Calculated properties

Q: What does r2SCAN molecular dynamics give for the recoil ejection of Hf from the surface of hydroxylated m-HfO2 (-111) with 2.3/nm² terminal OH and 2.3/nm² bridging OH, subsequently modified by replacing OH with Cl (0.8/nm²) (kick along the outward normal to the Hf atom, which has 6 Hf-O and 1 Hf-Cl bonds to the surface and lies 1.91 Å below the highest atom, 1.31 nm² cell at 0 K, one trajectory after a recoil of 23.75 eV)?
A: The θ of ejected HfClO(OH) (from the normal, on clearing the surface) is 35 °, the lateral kinetic energy of HfClO(OH) as it clears the surface is 0.99 eV, the ro-vibrational KE of HfClO(OH) upon detachment from the surface is 2.95 eV, the kinetic energy of the substrate when the HfClO(OH) group clears the surface is 3.89 eV and the greatest atomic displacement in the substrate at the instant the recoiling HfClO(OH) escapes is 0.83 Å.